At the r2SCAN level, indium oxybromide in Pmmn shows a static relative permittivity of 7.
According to r2SCAN, NaLaS2 in Fd-3m has a volumetric mass density of 3.63 g cm⁻³, a formation energy with respect to competing phases of -55 meV atom⁻¹ and a cohesive energy of 4.86 eV atom⁻¹.
According to r2SCAN+rVV10, boron thiophosphate in I222 has a hole effective mass in the heaviest direction of 4.472 mₑ and a separation ΔE between the top valence band and the next lower band at the hole band edge of 1.12 eV.
At the r2SCAN level, RbSn2F5 in Imm2 shows a high-frequency dielectric constant ε<sub>∞</sub> (r2SCAN) of 3.18.
At the r2SCAN+rVV10 level, Cu<sub>2</sub>Ca<sub>3</sub>NaO<sub>6</sub> in Cm shows a ΔE<sub>f</sub> of -2.2 eV atom⁻¹.
At the r2SCAN level, CaCl<sub>2</sub>F<sub>8</sub> in P4/mcc shows a volumetric mass density of 2.53 g cm⁻³, a formation energy with respect to competing phases of 44 meV atom⁻¹ and a cohesive energy of 2.67 eV atom⁻¹.
At the r2SCANh level, Cd<sub>2</sub>HgLi<sub>3</sub>Sb<sub>3</sub> in I-4m2 shows a volume per atom of 25 Å^3/atom.
According to r2SCAN+rVV10, silver gallium selenide in P-4m2 has a computed Kane energy at the minimum direct band gap of 3.74 eV and a computed energy of the absorption threshold above the fundamental gap of 0.14 eV.
According to r2SCAN, Ca<sub>2</sub>Na in P-3m1 has a volumetric mass density of 1.35 g cm⁻³.
At the BSE on r2SCAN level, γ-NH4Br in P4/nmm shows a N K-edge linear dichroism of 1.155 Mb and a BSE depth of the lowest-energy N K-edge XAS peak below the CBM of 1.0 eV.
According to r2SCAN, Ba2RhBi2 in Imm2 has a ΔE<sub>f</sub> of -0.7 eV atom⁻¹.
As measured, InSe (hexagonal layered) has a smallest direct gap of 1.4 eV. According to HSE06, indium monoselenide in C2/m has a computed minimum vertical gap between the valence and conduction bands of 1.39 eV.